DFT results

Within PBEsol+D3(BJ), Li3Tl12S2F13 [P1] (far pair) (remark: doubtful: it includes the strain energy of another functional's geometry) is found to have an E_int of the pair (< 0 for attraction) of -2.151 eV.

The (010) surface of V9Ir [C2/m] (6.3 Å film) was studied in r²SCAN+rVV10, where its D(E) averaged from about 0.2 eV below to about 0.2 eV above E_F equals 1.290 states/eV per atom.

Within hybrid DFT (HSE06), the (010) surface plane of Pt5In [Cmmm] (11.9-Å-thick slab) is found to have a D(E) averaged from about 0.2 eV below to about 0.2 eV above E_F of 0.637 states/eV per atom.

Within DFT (PBEsol), the (100) surface plane of Mg2HfO4 [C2/m] (15.8-Å-thick slab) is found to have an ionization energy of 6.32 eV.

BaCdBiF [P4/nmm] was studied in SevenNet-l3i5+D3(BJ) (machine-learned potential), where its formation enthalpy equals -1.79 eV/atom.

Within DFT (PBEsol), CsRbBi2O5 [P1] is found to have a formation enthalpy of -1.29 eV/atom.

Within DFT (PBEsol), K2SBr6 [Fm-3m] is found to have a conduction-band effective mass of 0.29 m_e.

Ti2Nb5Mo [I4/mmm] was studied in DFT (r2SCAN), where its D(E) averaged from about 0.4 eV below to about 0.4 eV above E_F equals 1.385 states/eV per atom.

The (11-20) surface plane of Ru2Co3Ni [P3m1] (3.9-Å-thick slab) was studied in hybrid DFT (HSE06) (remark: doubtful: the cells may be in different spin or electronic states, so their differences needn't come from the stated change), where its total magnetic moment per atom equals 1.37 μB per atom.

Within SevenNet-l3i5 (machine-learned potential), Sn substituting for Al in Ni4Cu3Al [Pmm2] (1 in 4) is found to have an energy of substitution of 1.39 eV.

The (11-20) surface of SrSnTeO6 [P312] (5.3 Å film) was studied in HISS+SOC (remark: doubtful: it includes the strain energy of another functional's geometry), where its specific surface energy equals 1.16 J m⁻².

The (110) surface plane of Fe2PtAu [P4/mmm] (7.6-Å-thick slab) was studied in DFT (r2SCAN), where its D(E) averaged from about 0.2 eV below to about 0.2 eV above E_F equals 0.628 states/eV per atom, its degree of spin polarisation around E_F equals -58.41 % and its maximum local spin moment equals 3.218 Bohr magnetons.

The neutral Vac_Fe defect (site 1 of 4) in Fe4Co3PtNi2 [Amm2] (simulation box of 50 atoms) was studied in N12, where its D(E) averaged from about 0.4 eV below to about 0.4 eV above E_F equals 1.180 states/eV per atom, its degree of spin polarisation around E_F equals -33.90 %, its net μ_spin per cell equals 78.27 Bohr magnetons and its maximum local spin moment equals 2.604 Bohr magnetons.

CaAuInGa [C2/m] was studied in DFT (PBEsol), where its a-axis lattice constant equals 10.46 Å, its b-axis length equals 4.490 Å, its unit-cell parameter c equals 7.196 Å, its density equals 8.295 g/cc, its avg. NN distance r_NN equals 2.799 Å and its angle between the a and c axes of the conventional cell equals 92.28 degrees.

Within DFT (PBEsol), Cu2HfS3 [P2_1/m] is found to have a calculated energy band gap of 0.38 eV.

Li substituting for Mg in CaMgAg4 [F-43m] (1 in 4) was studied in DFT (r2SCAN), where its energy of substitution equals -0.04 eV.